[PBE+D3(BJ)] VZrHfTe6 in P3m1, +4.5% uniaxial strain along [1-100]: lattice constant a = 3.910 Å, lattice constant c = 19.06 Å, density = 7.353 g/cm³, mean distance to the nearest neighbour = 2.815 Å, shortest distance from Hf to its first shell of neighbours = 2.857 Å, longest distance from Hf to its first shell of neighbours = 2.889 Å
[r2SCAN+rVV10] B4N3P in P-6m2: mean electron effective mass = 0.07 electron masses
[HSE06@PBE] Sn2ZnGeO4 in Cm, +2.4% biaxial strain in the (100) plane, other dimensions held: theoretical smallest direct gap = 2.515 eV
[SCAN] NaNbN2 in R-3m, +2% biaxial strain in the (0001) plane: mean electron effective mass = 0.66 electron masses